DFT results

[PBEsol] Cr3N (P6322): total magnetic moment per atom = 0.00 μB/atom
[PBEsol] tetragonal La4Bi2Sb (I-42d): theoretical E_gap = 0.00 eV
[HSE06] AgO (P42/mmc): ρ = 7.04 g cm⁻³, decomposition energy ΔE_d (compound minus competing phases) = 236 meV/atom [experiment: AgO (P21/c): density = 7.4 g/cm³ (pycnometer)]
[r²SCAN, for the best-conducting or the mean polarisation] cubic In2AlS4 (Fd-3m): energy of the first plasmon for the polarisation of highest conductivity or averaged over polarisations = 1.66 eV
[r²SCAN+rVV10] CsAu3Ga4 (P4/mmm): total magnetic moment per atom = 0.00 μB/atom
[DD-r²SCANH with spin-orbit coupling] tetragonal ZnAl2SnN4 (P-42m): theoretical E_gap = 3.31 eV
[SCAN] Tl2Nb2O7 (Imma): E_form = -2.13 eV per atom
[r2SCAN] cubic BeAlB3O7 (P-43m), temperature: 300: phonon thermal conductivity along the c axis at 300 K from r2SCAN Boltzmann transport calculations = 57.93 W/m·K
[HSE06] Ca3Lu2Ta2Mo3O20 (P2/c): total magnetic moment per atom = 0.00 μB/atom
[r2SCAN] LiPd2Cu2 (I4/mmm): total magnetic moment per atom = 0.00 μB/atom
[r2SCAN] tetragonal TaWC2 (P4/mmm): root mean square Fermi velocity = 8.90 10⁵ m/s, ħω_p,a = 8.53 eV, plasma frequency ω_p along b = 8.53 eV, c-axis plasma frequency = 8.77 eV
[strained cells' stresses (r²SCAN)] monoclinic Cd2Sn3O8 (C2/m), temperature: 900, bands: hse06, carriers: electrons, doping: 19: longitudinal modulus used as AMSET input = 165 GPa